Calculated properties

At the r2SCAN meta-GGA level, the N interstitial next to S at the C position (N_i–S_C) in 4H-silicon carbide (4H polytype, charge -1, on the C site with 4 Si at 1.88 to 1.90 Å, atom: Si with 1 N at 1.76 Å, 3 C at 1.89 to 1.96 Å and 1 S at 2.27 Å, 1.8 Å from the defect) shows a ground-state Bader charge of Si of 2.78 e and a change in Si Bader charge relative to the perfect crystal of 0.04 e.

According to r2SCAN on r2SCAN+rVV10 geometries, a surface Si atom (bonded to 3 Si, and to Si of the adsorbate; 1.5 Å below the adsorbate-free surface's top heavy atom) beside reacted Si2H6 (split into H4Si (with no bond to the surface) and FH2Si (with F from the slab, on Si)) on Si(100)-(2×1), with one F on each dimer atom (coverage 0.85 per nm²) (remark: other products may be lower) has a ground-state Bader charge of Si of -0.03 e and a Bader charge of Si with the core hole (hole charge included) of -1.48 e.

At the r2SCAN on r2SCAN+rVV10 geometries level, a surface Si atom (bonded to 3 N, and to N of the adsorbate; 0.2 Å below the adsorbate-free surface's top heavy atom; Si-N 1.73 to 1.76 Å, Si-adsorbate N 1.85 Å) beside intact adsorbed Ta(NMe2)5 on bare β-Si3N4(0001) (coverage 0.67 per nm²) (remark: the surface is metastable, as it has a lower form; at best metastable, as a reacted form is lower) shows a ground-state Bader charge of Si of 3.04 e and a Bader charge of Si with the core hole (hole charge included) of 2.88 e.